First-principles data

## LaAgAl3(100) [No. 107], 10.9 Å thick
GGA-PBE results
⟨d_NN⟩: 2.747 Å
slab thickness between the outermost nuclei: 8.974 Å
minimum interatomic distance: 2.545 Å

## ordered Si0.5Sn0.5 [No. 8], Si-site In (InSi) (site 5 of 5), substituted fraction x = 1/15
GGA-PBE results
remark: doubtful
substitution energy: 0.3 eV

## theta-Al2Cu, Cu-site Ni (NiCu), substituted fraction x = 1/8
DFT-LDA results
density of states within about 0.4 eV of the Fermi energy: 0.356 states/eV per atom

## NiCuZn2 [Pmmm], Fe substituting for Ni, under -2.4% of biaxial strain in the (010) plane ({001} on the underlying tetragonal axes), 1 in 8
GGA-PBE results
lattice parameter a: 2.633 Å
unit-cell parameter b: 3.578 Å
c-axis lattice parameter: 5.303 Å
doped-site bond distance d_avg, averaged over the 12 nearest neighbours: 2.600 Å
relative change in volume per atom: 0.548 %